compound  space group  system  functional  remark  result  lab value
cadmium(II) sulfide  R3m  -  GW (G0W0@r2SCAN)  -  computed energy gap 2.07 eV  CdS (phase not stated): band gap = 2.4 eV (direct, bulk)
Mg3ZnSeTe3  Cm  -1.5% biaxial strain in the (100) plane  PET-OMAD-S (machine-learned potential)  -  cell volume per atom 29.6 Å³/atom  -
LuYPd4Al2  P-6m2  -  MGGAC  -  density of states within about 0.2 eV of the Fermi energy 0.565 states/eV per atom  -
indium(III) arsenide  I4/m  -  TM  doubtful: it includes the strain energy of another functional's geometry  formation enthalpy 0.09 eV per atom  InAs (F-43m): formation enthalpy = -0.304 eV/atom (298 K)